Computed values

* Cs2InRhTe2Se2 (space group R-3m), temperature: 300, doping: 20: scattering in proportion to the density of states in r2SCAN with spin-orbit coupling Seebeck coefficient with 10²⁰ electrons per cm³ at 300 K, with scattering in proportion to the density of states -100 μV/K, Seebeck coefficient with 10²⁰ holes per cm³ at 300 K, with scattering in proportion to the density of states 80 μV/K
* Pr2SeS2 (space group Pnma), temperature: 300, doping: 20: scattering in proportion to the density of states in r2SCAN Seebeck coefficient with 10²⁰ electrons per cm³ at 300 K, with scattering in proportion to the density of states -39 μV/K, Seebeck coefficient with 10²⁰ holes per cm³ at 300 K, with scattering in proportion to the density of states 72 μV/K
* ordered As2Se1.5S1.5 (space group Cm), temperature: 300, doping: 20: scattering in proportion to the density of states in r2SCAN with spin-orbit coupling Seebeck coefficient with 10²⁰ electrons per cm³ at 300 K, with scattering in proportion to the density of states -48 μV/K, Seebeck coefficient with 10²⁰ holes per cm³ at 300 K, with scattering in proportion to the density of states 69 μV/K
* 2H-MoTe2 (space group P63/mmc), temperature: 300, doping: 20: scattering in proportion to the density of states in r2SCAN with spin-orbit coupling Seebeck coefficient with 10²⁰ electrons per cm³ at 300 K, with scattering in proportion to the density of states -137 μV/K, Seebeck coefficient with 10²⁰ holes per cm³ at 300 K, with scattering in proportion to the density of states 145 μV/K